1. water-induced Si–O bond rupture in the HSQ model compound SiH$_2$(OSiH$_3$)–OSiH$_3$ in aqueous media, in neat water with 3 additional explicit waters, associative route: ωB97M-V/SMD//B3LYP-D4 (remark: this method missed its lab check) Gibbs energy barrier at 25 °C (largest rise from the reactants or any minimum reached first) 76.1 kJ/mol, log10 of the Eyring rate per bond in s⁻¹ (25 °C, in pure water) -0.5
2. SiGe cluster model Ge(SiH$_3$)F$_2$-H undergoing Ge-H oxidation by aqueous HO$_2$⁻, 3 additional explicit water molecules, 1 M etchant, stepwise oxidation, alternative to the lowest pathway found: ωB97M-V/SMD//B3LYP-D4 (remark: this method missed its lab check; probably too high, as this functional overestimates saddles with a long O-O bond; ωB97M-V's barriers for Ge and SiGe are far above those from measured etch rates) Gibbs energy barrier at 25 °C (largest rise from the reactants or any minimum reached first) 144.5 kJ/mol
3. H$_2$PO$_4$⁻-mediated Ti–O bond scission in the TiO$_2$ model cluster Ti(OH)$_3$-OTi(OH)$_3$ in water, 1 M etchant, 3 extra explicit solvent waters, competing path to the lowest found, bond from metal to incoming group forms first: ωB97M-V/C-PCM//B3LYP-D4 (remark: this method missed its lab check; the metal has fewer neighbors than in many solids, so may react far more easily than its film; the metal may hold too few waters; ωB97M-V's barriers on metals are below measured ones; forms with a further bridge, which can be much lower, were left out) Gibbs energy barrier at 25 °C (largest rise from the reactants or any minimum reached first) 70.2 kJ/mol
4. aqueous Si-Sn scission with HF as the etching species (Si(OH)$_3$-SnH$_3$ cluster for SiGeSn), microsolvated by 3 extra waters, 1 mol/L etchant, associative route: r²SCAN-D4/SMD//B3LYP-D4 (remark: this method missed its lab check) Gibbs energy barrier at 25 °C (largest rise from the reactants or any minimum reached first) 49.2 kJ/mol, log10 of the Eyring rate per bond in s⁻¹ (25 °C, 1 mol/L of etchant) 4.2
5. aqueous cleavage of the Ti-N bond of Ti(OOH)(OH)2-NHTi(OH)3 (a cluster model of titanium nitride in peroxide) by OH⁻, hydrolytic pathway, 1 M etchant, 3 added explicit waters: PBE0-D3(BJ)/SMD//B3LYP-D4 (remark: this method missed its lab check; the metal has fewer neighbors than in many solids, so may react far more easily than its film; the metal may hold too few waters; ωB97M-V's barriers on metals are below measured ones; forms with a further bridge, which can be much lower, were left out) Gibbs energy barrier at 25 °C (largest rise from the reactants or any minimum reached first) 8.2 kJ/mol, log10 of the Eyring rate per bond in s⁻¹ (25 °C, 1 mol/L of etchant) 11.4
6. F⁻ attack on a Si(OH)$_3$-SnH$_3$ cluster representing SiGeSn with Si–Sn bond rupture in aqueous medium, microsolvated by 3 extra waters, 1 mol/L etchant, associative route: PBE0-D3(BJ)/SMD//B3LYP-D4 (remark: this method missed its lab check) Gibbs energy barrier at 25 °C (largest rise from the reactants or any minimum reached first) 39.8 kJ/mol, log10 of the Eyring rate per bond in s⁻¹ (25 °C, 1 mol/L of etchant) 5.8
7. Si-N cleavage reaction in silicon nitride wet etching by aqueous HF$_2$⁻ (model cluster Si(NH$_2$)$_3$-NH$_2$), microsolvated by 3 extra waters, 1 mol/L etchant, associative route: PBE0-D3(BJ)/SMD//B3LYP-D4 (remark: this method missed its lab check; ωB97M-V's Si-N barriers are far below those from measured etch rates) Gibbs energy barrier at 25 °C (largest rise from the reactants or any minimum reached first) 35.2 kJ/mol, log10 of the Eyring rate per bond in s⁻¹ (25 °C, 1 mol/L of etchant) 6.6
8. aqueous cleavage of the Si-O bond of SiH-O at a corner of the cage Si4O6, whose other corners bear H (a cluster model of hydrogen silsesquioxane) by water, associative mechanism in pure water, 3 extra explicit H2O, alternative to the lowest-energy path found: LC-ωPBE-D3(BJ)/SMD//B3LYP-D4 (remark: this method missed its lab check; rough, as a constrained structure stands in for a saddle) Gibbs energy barrier at 25 °C (largest rise from the reactants or any minimum reached first) 59.7 kJ/mol
9. acid-mediated (H$_3$O⁺) hydrolytic rupture of the Ge–O bond in the oxidized-SiGe model compound Ge(OH)$_3$-OSi(OH)$_3$ in water, microsolvated by 3 extra waters, 1 mol/L etchant, associative route: PBE0-D3(BJ)/SMD//B3LYP-D4 (remark: this method missed its lab check; probably too high, as the hydronium must stay beside the bond) Gibbs energy barrier at 25 °C (largest rise from the reactants or any minimum reached first) 62.9 kJ/mol, log10 of the Eyring rate per bond in s⁻¹ (25 °C, 1 mol/L of etchant) 1.8
10. aqueous hydrolysis of the silicon–nitrogen bond by H2O in silicon nitride modeled as the Si(NH$_2$)(OH)$_2$-NH$_2$ cluster, in neat water with 3 additional explicit waters, associative route: ωB97M-V/SMD//B3LYP-D4 (remark: this method missed its lab check; ωB97M-V's Si-N barriers are far below those from measured etch rates) Gibbs energy barrier at 25 °C (largest rise from the reactants or any minimum reached first) 56.9 kJ/mol, log10 of the Eyring rate per bond in s⁻¹ (25 °C, in pure water) 2.8
11. the aqueous cleavage of the Ge-N bond of Ge(OH)3-NHGe(OH)3 (a cluster model of the oxidised surface of a nitride of Ge) by HF, 3 further explicit waters, etchant at 1 mol/L, an alternative to the lowest path found, associative path: LC-ωPBE-D3(BJ)/SMD//B3LYP-D4 (remark: this method missed its lab check) Gibbs energy barrier at 25 °C (largest rise from the reactants or any minimum reached first) 39.2 kJ/mol
12. hydrolysis of the Ge–Si bond in the SiGe cluster model GeF$_3$-SiH$_3$ by H2O in aqueous solution, in neat water with 3 additional explicit waters, associative route: PBE0-D3(BJ)/SMD//B3LYP-D4 (remark: this method missed its lab check; ωB97M-V's barriers for Ge and SiGe are far above those from measured etch rates) Gibbs energy barrier at 25 °C (largest rise from the reactants or any minimum reached first) 180.7 kJ/mol, log10 of the Eyring rate per bond in s⁻¹ (25 °C, in pure water) -18.9
13. aqueous cleavage of the Si-O bond of Si(OH)3-OH by HF with HCl, 3 extra explicit H2O, [preassociated etchant] = 1 M, associative alternative to the lowest-energy path found: PBE0-D3(BJ)/SMD//B3LYP-D4 (remark: this method missed its lab check) Gibbs energy barrier at 25 °C (largest rise from the reactants or any minimum reached first) 64.9 kJ/mol
14. aqueous cleavage of the Si-O bond of Si(OSiH3)2(CH3)-OSiH3 (a cluster model of a low-k organosilicate) by water (helped by H2PO4⁻), microsolvated by 3 extra waters, 1 mol/L etchant, associative route: r²SCAN-D4/SMD//B3LYP-D4 (remark: this method missed its lab check) Gibbs energy barrier at 25 °C (largest rise from the reactants or any minimum reached first) 84.1 kJ/mol, log10 of the Eyring rate per bond in s⁻¹ (25 °C, 1 mol/L of etchant) -1.9
15. OH⁻-mediated Si–O bond scission in the SiO$_2$ model cluster Si(OSiH$_3$)$_2$Cl-OSiH$_3$ in water, microsolvated by 3 extra waters, 1 mol/L etchant, associative route: r²SCAN-D4/SMD//B3LYP-D4 (remark: this method missed its lab check) Gibbs energy barrier at 25 °C (largest rise from the reactants or any minimum reached first) 58.3 kJ/mol, log10 of the Eyring rate per bond in s⁻¹ (25 °C, 1 mol/L of etchant) 2.6
16. Ge(GeH$_3$)(OH)$_2$-GeH$_3$ + H$_3$PO$_4$ reaction in water (Ge-Ge cleavage, Ge cluster model), 3 extra explicit H2O, [etchant] = 1 M, direct, adduct-free alternative to the lowest pathway found: ωB97M-V/C-PCM//B3LYP-D4 (remark: this method missed its lab check; ωB97M-V's barriers for Ge and SiGe are far above those from measured etch rates) Gibbs energy barrier at 25 °C (largest rise from the reactants or any minimum reached first) 138.9 kJ/mol
17. the aqueous cleavage of the Si-Si bond of Si(OH)3-SiH3 (a cluster model of silicon) by water, 3 further explicit waters, in pure water, associative path: r²SCAN-D4/SMD//B3LYP-D4 (remark: this method missed its lab check) Gibbs energy barrier at 25 °C (largest rise from the reactants or any minimum reached first) 89.8 kJ/mol, log10 of the Eyring rate per bond in s⁻¹ (25 °C, in pure water) -2.9
18. reaction in which H$_2$PO$_4$⁻ helps water split the Si–N bond of the silicon nitride model fragment Si(NHSiH$_3$)$_2$(OH)-NHSiH$_3$ in an aqueous medium, 3 additional explicit water molecules, 1 M etchant, associative pathway, not the lowest path found: ωB97M-V/C-PCM//B3LYP-D4 (remark: this method missed its lab check; ωB97M-V's Si-N barriers are far below those from measured etch rates) Gibbs energy barrier at 25 °C (largest rise from the reactants or any minimum reached first) 76.7 kJ/mol
19. the aqueous cleavage of the Si-N bond of Si(NHSiH3)2F-NHSiH3 (a cluster model of silicon nitride) by two HF, 3 further explicit waters, etchant at 1 mol/L, its parts already together, associative path: ωB97M-V/C-PCM//B3LYP-D4 (remark: this method missed its lab check; ωB97M-V's Si-N barriers are far below those from measured etch rates) Gibbs energy barrier at 25 °C (largest rise from the reactants or any minimum reached first) 50.6 kJ/mol, log10 of the Eyring rate per bond in s⁻¹ (25 °C, 1 mol/L of preassociated etchant) 3.9
20. aqueous reaction Hf(OH)$_3$-OSi(OH)$_3$ + H$_3$PO$_4$ (Hf–O cleavage, Hf silicate cluster model), 3 additional explicit waters, etchant concentration 1 mol/L, via initial coordination of the entering group to the metal: ωB97M-V/SMD//B3LYP-D4 (remark: this method missed its lab check; the metal has fewer neighbors than in many solids, so may react far more easily than its film; the metal may hold too few waters; ωB97M-V's barriers on metals are below measured ones; forms with a further bridge, which can be much lower, were left out) Gibbs energy barrier at 25 °C (largest rise from the reactants or any minimum reached first, even off the path) 59.0 kJ/mol, log10 of the Eyring rate per bond in s⁻¹ (25 °C, 1 mol/L of etchant) 2.4
21. the aqueous cleavage of the Si-C bond of SiF3-CH3 (a cluster model of a low-k organosilicate) by HF, 3 further explicit waters, etchant at 1 mol/L, associative path: PBE0-D3(BJ)/SMD//B3LYP-D4 (remark: this method missed its lab check) Gibbs energy barrier at 25 °C (largest rise from the reactants or any minimum reached first) 139.0 kJ/mol, log10 of the Eyring rate per bond in s⁻¹ (25 °C, 1 mol/L of etchant) -11.6
22. hydrolytic cleavage of the tin–oxygen bond of the SnO$_2$ model compound Sn(OH)$_3$-OSn(OH)$_3$ by H$_3$O⁺ in aqueous acid, hydrolytic pathway, 1 M etchant, 3 added explicit waters: LC-ωPBE-D3(BJ)/SMD//B3LYP-D4 (remark: this method missed its lab check; the metal has fewer neighbors than in many solids, so may react far more easily than its film; the metal may hold too few waters; ωB97M-V's barriers on metals are below measured ones; forms with a further bridge, which can be much lower, were left out) Gibbs energy barrier at 25 °C (largest rise from the reactants or any minimum reached first) 48.4 kJ/mol, log10 of the Eyring rate per bond in s⁻¹ (25 °C, 1 mol/L of etchant) 4.3
23. the aqueous cleavage of the Si-O bond of Si(OH)3-OSi(OH)3 (a cluster model of SiO2) by water (helped by H3PO4), 3 further explicit waters, etchant at 1 mol/L, an alternative to the lowest path found, associative path: ωB97M-V/C-PCM//B3LYP-D4 (remark: this method missed its lab check) Gibbs energy barrier at 25 °C (largest rise from the reactants or any minimum reached first) 98.5 kJ/mol
24. OH⁻-mediated Si–Ge bond scission in the SiGe model cluster SiH$_3$-GeH$_3$ in water, microsolvated by 3 extra waters, 1 mol/L etchant, associative route: PBE0-D3(BJ)/SMD//B3LYP-D4 (remark: this method missed its lab check; ωB97M-V's barriers for Ge and SiGe are far above those from measured etch rates) Gibbs energy barrier at 25 °C (largest rise from the reactants or any minimum reached first) 55.5 kJ/mol, log10 of the Eyring rate per bond in s⁻¹ (25 °C, 1 mol/L of etchant) 3.1
25. the aqueous cleavage of the Si-Si bond of SiH2F-SiH3 (a cluster model of silicon) by F⁻, 3 further explicit waters, etchant at 1 mol/L, an alternative to the lowest path found, associative path: PBE0-D3(BJ)/SMD//B3LYP-D4 (remark: this method missed its lab check; rough, as a constrained structure stands in for a saddle) Gibbs energy barrier at 25 °C (largest rise from the reactants or any minimum reached first) 72.0 kJ/mol
26. aqueous In-Sb scission with HCl as the etching species (In(OH)$_2$(H$_2$O)-SbH$_2$ cluster for InSb), via initial addition of the incoming ligand to the metal, 1 M etchant as a preformed complex, 3 added explicit waters: r²SCAN-D4/SMD//B3LYP-D4 (remark: this method missed its lab check; the metal has fewer neighbors than in many solids, so may react far more easily than its film; the metal may hold too few waters; ωB97M-V's barriers on metals are below measured ones) Gibbs energy barrier at 25 °C (largest rise from the reactants or any minimum reached first) 125.5 kJ/mol, log10 of the Eyring rate per bond in s⁻¹ (25 °C, 1 mol/L of preassociated etchant) -9.2
27. the aqueous cleavage of the Si-O bond of Si(OH)2F-OSiH3 (a cluster model of SiO2) by water (helped by H2PO4⁻), 3 further explicit waters, etchant at 1 mol/L, associative path: PBE0-D3(BJ)/SMD//B3LYP-D4 (remark: this method missed its lab check) Gibbs energy barrier at 25 °C (largest rise from the reactants or any minimum reached first) 57.1 kJ/mol, log10 of the Eyring rate per bond in s⁻¹ (25 °C, 1 mol/L of etchant) 2.8
28. HF$_2$⁻-mediated Si–O bond scission in the SiO$_2$ model cluster SiF$_3$-OSiH$_3$ in water, 3 additional explicit water molecules, 1 M etchant, associative pathway, not the lowest path found: LC-ωPBE-D3(BJ)/SMD//B3LYP-D4 (remark: this method missed its lab check; rough, as a constrained structure stands in for a saddle) Gibbs energy barrier at 25 °C (largest rise from the reactants or any minimum reached first) 33.4 kJ/mol
29. the aqueous cleavage of the Ge-F bond of [GeF4-F]⁻ by acid hydrolysis with H3O⁺, 3 further explicit waters, etchant at 1 mol/L, associative path: ωB97M-V/SMD//B3LYP-D4 (remark: this method missed its lab check) Gibbs energy barrier at 25 °C (largest rise from the reactants or any minimum reached first) 57.2 kJ/mol, log10 of the Eyring rate per bond in s⁻¹ (25 °C, 1 mol/L of etchant) 2.8, log10 of the second-order Eyring rate constant per bond in L mol⁻¹ s⁻¹ (25 °C, dilute limit) 2.8
30. hydrolytic cleavage of the silicon–oxygen bond of the SiO$_2$ model compound Si(OH)$_2$F-OSiH$_3$ by H$_3$O⁺ in aqueous acid, 2 additional explicit water molecules, 1 M etchant, associative pathway, not the lowest path found: DLPNO-CCSD(T)/CBS//B3LYP-D4 plus ωB97M-V/SMD solvation (remark: this method missed its lab check; the vibrations don't confirm a saddle; probably too high, as the hydronium must stay beside the bond) Gibbs energy barrier at 25 °C (largest rise from the reactants or any minimum reached first) 89.0 kJ/mol
31. Si-O bond-breaking reaction in wet etching of As-doped oxide (modeled as a SiF$_3$-OAs(OH)$_2$ cluster) by aqueous OH⁻, 3 additional explicit water molecules, 1 M etchant, associative pathway, not the lowest path found: ωB97M-V/SMD//B3LYP-D4 (remark: this method missed its lab check) Gibbs energy barrier at 25 °C (largest rise from the reactants or any minimum reached first) 66.7 kJ/mol
32. the aqueous cleavage of the Ge-Ge bond of Ge(GeH3)(OH)2-GeH3 (a cluster model of germanium) by NH2O⁻, 3 further explicit waters, etchant at 1 mol/L, associative path: ωB97M-V/C-PCM//B3LYP-D4 (remark: this method missed its lab check; ωB97M-V's barriers for Ge and SiGe are far above those from measured etch rates) Gibbs energy barrier at 25 °C (largest rise from the reactants or any minimum reached first) 67.4 kJ/mol, log10 of the Eyring rate per bond in s⁻¹ (25 °C, 1 mol/L of etchant) 1.0